Computed values

DFT (r2SCAN) predicts that ZnCd2SeSTe [Cm] (remark: doubtful: it includes the strain energy of another functional's geometry) has a formation energy of -0.6 eV/atom.

DFT (PBEsol) predicts that TaTi [Cmmm] has a formation energy of 0.1 eV/atom.

hybrid DFT (HSE06) gives Co2NiGa3 [P4/mmm] (remark: doubtful: it includes the strain energy of another functional's geometry) a formation energy of -0.2 eV/atom.

hybrid DFT (HSE06) predicts that W3Mo2Ni [Amm2] (remark: doubtful: it includes the strain energy of another functional's geometry) has a formation energy of 0.2 eV/atom.